First-principles data

| Compound | Space group | Case | Functional | Remark | Result |
|---|---|---|---|---|---|
| GeSi$_2$ | Cm, no. 8 | neutral silicon antisite on the germanium site (site 3 of 4), 36-atom simulation cell, Ge-rich chemical potentials | PBEsol | doubtful: it includes the strain energy of another functional's geometry | defect formation energy -0.07 eV |
| SrCd$_2$Sb$_2$ (strontium cadmium antimonide) | - | (11$\bar{2}$0) surface slab, thickness ≈ 9 Å | PBE+D3(BJ) | - | electron affinity 3.30 eV |
| ordered W$_{0.25}$Mo$_{0.75}$GeSi | P4mm, no. 99 | neutral tungsten antisite on the molybdenum site (next to 5 Ge and 5 Si), 24 atoms per supercell, pure elements as reference | r2SCAN | - | defect formation energy 0.57 eV |
| ordered Cd$_{0.4}$Zn$_{0.6}$S$_{0.8}$Se$_{0.2}$ | R3m, no. 160 | arsenic substitutional on sulfur (site 1 of 4), doped with 6.25% arsenic | PBE | doubtful: the moment doesn't fit the electron count, so bands are partly filled on this k-mesh | net spin moment of the cell 0.778 μB; largest spin moment on one atom 0.416 μB |
| ordered Sn$_{0.25}$Si$_{0.5}$Ge$_{0.25}$ | P3m1, no. 156 | - | PBE | - | highest zone-centre vibration of the computed cell 368.4 cm⁻¹ |
| ordered Sn$_{0.2}$Si$_{0.3}$Ge$_{0.5}$ | I$\bar{4}$m2, no. 119 | boron substitutional on silicon (site 1 of 2), 1 out of 9 | PBEsol | - | substitution energy 1.00 eV |
| intermetallic YNbPd | I4mm, no. 107 | - | PET-OMat-S (machine-learned potential) | - | bulk modulus 95 GPa |
| La2ScAlO6 | R-3 | (11-20) surface, 8.4 Å film | SevenNet-l3i5 (machine-learned potential) | - | surface energy 0.99 J/m2 |
| Ge$_3$C | C2/m, no. 12 | antimony substitutional on germanium (4-fold site), doped with 16.7% antimony | r2SCAN | - | lattice constant a 7.886 Å; lattice constant b 7.376 Å; lattice constant c 6.239 Å; mean distance from the doped site to its nearest neighbour 2.226 Å; change in volume per atom 8.464 % |
| FeCo3 | - | (001) film, about 8 Å thick ({111} on the underlying cubic axes), with Cu for the outermost Fe | PBEsol | - | work function 5.04 eV |
| HfSiO4 | I41/amd | (110) surface, 4.7 Å film | PBEsol | - | calculated smallest direct gap 3.980 eV |
| FeCo2Ni3 | C2/m | (100) surface, 6.0 Å film | PBEsol | - | mean distance to the nearest neighbour 2.422 Å; distance between the film's outermost nuclei 4.071 Å; shortest distance between two atoms 2.409 Å |
| TiMoSi$_2$ (titanium molybdenum silicide) | Imm2, no. 44 | (1 0 0) face, film thickness 7.7 Å | LDA | - | density of states within about 0.2 eV of the Fermi level 0.598 states/eV per atom |
| MgSc$_2$GeO$_6$ | P2$_1$/c, no. 14 | nitrogen substitutional on oxygen (site 1 of 3), 1 out of 24 | HSE06 | - | calculated gap between filled and empty levels 2.974 eV; net spin moment of the cell 1 μB; largest spin moment on one atom 0.612 μB |
| Li$_4$AuCuSb$_2$ (lithium gold copper antimonide) | R3m, no. 160 | (11$\bar{2}$0) face, film thickness 6.8 Å | PBEsol | - | ionization energy 3.68 eV |
| ordered W$_{0.5}$Mo$_{0.5}$ | Cmmm, no. 65 | - | PBE | - | energy of formation 0.00 eV/atom |